With GW (G0W0 from HSE06), we obtain for ClFSn (P4/nmm) a computed bandgap energy of 4.12 eV.

With DSH, we obtain for BaCaPBr (R-3m) a computed bandgap energy of 3.51 eV.

With HSE, we obtain for Al2AsInP2 (P3m1) (cell parameters taken from GaAl2P2As) a computed bandgap energy of 1.85 eV.

Calculations on Ga3In3SSe5 (Cm) with DFT-LDA yield a computed bandgap energy of 0.50 eV.

Calculations on CdHg5Se3Te3 (P3m1) with GGA-PBEsol yield a computed bandgap energy of 0.00 eV.

Calculations on NScTi (P-6m2) (cell parameters taken from ScZrN) with DFT-LDA yield a computed bandgap energy of 0.00 eV.

Calculations on BaCaOS (P6_3mc) with HISS+SOC yield a computed bandgap energy of 5.00 eV.

Calculations on Al2BN2P (Imm2) (cell parameters taken from Ga2BN2P) with HSE12s yield a computed bandgap energy of 1.89 eV.

With r²SCAN+rVV10, we obtain for CoCuMg2Zn2 (C2/m) a computed bandgap energy of 0.00 eV.

Calculations on Br4Fr5H (I4/m) with AM05 yield a computed bandgap energy of 2.65 eV.

With GGA-PBEsol, we obtain for BeCdSeTe (Pmm2) (biaxial ε∥ = +1.5%, (100) plane) a computed bandgap energy of 0.76 eV.

Calculations on TaRuRhGa (F-43m) with HISS yield a computed bandgap energy of 0.00 eV.

With HISS, we obtain for GeMg2Pd2Sn3Sr2 (C2) a computed bandgap energy of 0.00 eV.

Calculations on SrNbO3 (P4/mbm) with HSE yield a computed bandgap energy of 0.00 eV.

Calculations on AgAlF6Rb (C2) (cell parameters taken from RbAgGaF6) with PBEsol+D3(BJ) yield a computed bandgap energy of 0.00 eV.

Calculations on B2Lu2O4SSe (Cm) with HSE yield a computed bandgap energy of 3.65 eV.

Calculations on inverse Heusler Fe2CoSi (F-43m) with HSE yield a computed bandgap energy of 0.00 eV.

Calculations on H5KRb4 (R-3m) ((0001)-plane biaxial strain: -3%, cell clamped out of plane) with DSH yield a computed bandgap energy of 5.76 eV.

Calculations on YP5 (P21/m) (-1.6% uniaxial strain along [010]) with HSE yield a computed bandgap energy of 0.69 eV.

With GGA-PBEsol, we obtain for BeTe2Zn (Pmn2_1) (+2.4% axial strain in the [001] direction) a computed bandgap energy of 1.84 eV.

Calculations on Cu5Pd3 (Cmmm) (+1.6% axial strain in the [001] direction) with HSE (remark: doubtful: it relaxed to a cell whose proportions differ from the given one's by over 8%) yield a computed bandgap energy of 0.00 eV.

Calculations on GePd3 (I4/mcm) with HSE yield a computed bandgap energy of 0.00 eV.

Calculations on CdCs2La2Se6Zn (Amm2) (cell parameters taken from Cs2La2ZnCdTe6) with r²SCAN+D4 yield a computed bandgap energy of 2.39 eV.

Calculations on CuGeInS4 (I-4) with revTPSS yield a computed bandgap energy of 1.35 eV.